First-principles data

Hf2CSe MAX phase, neutral Hf vacancy (V_Hf), 32-atom cell, from the pure elements
functional: AM05
remark: doubtful: it includes the strain energy of another functional's geometry
formation energy: 4.28 eV

BaPt2Au3 [P6/mmm, #191], neutral Pt vacancy (V_Pt), 36-atom cell, from the pure elements
functional: rMS-RPBEl
remark: doubtful: it includes the strain energy of another functional's geometry
formation energy: 0.26 eV